Calculated properties

Task: estimate the GGA-PBEsol result for the band of the torsion of OH bonded to Si (mixed with the bend of OH bonded to Ta; the higher in wavenumber of 2 such; one mode per cell) at the reacting site before the step Ta-O-H* + HfCl4 → Ta-O-HfCl3* + HCl (earlier: TaCl5 binds at O-H and loses Cl as HCl, then H2O replaces the grafted group's Cl with OH, releasing HCl (four times)) on OH-terminated α-cristobalite SiO2(101) with 4.9 single Si-OH groups per nm² (1.6 nm² cell) (remark: such values missed their lab check in r2SCAN+rVV10).
Answer: harmonic wavenumber 1037 cm-1